Zr$_{8}$SiCN$_{6}$ in C2/m was studied in PET-MAD-S 1.6 (machine-learned potential) (remark: doubtful: the cell and its end members may not have kept one structure), where its E$_{mix}$ (ref. Zr$_{4}$CN$_{3}$ and Zr$_{4}$SiN$_{3}$, both P2/m) equals 46.89 meV per atom.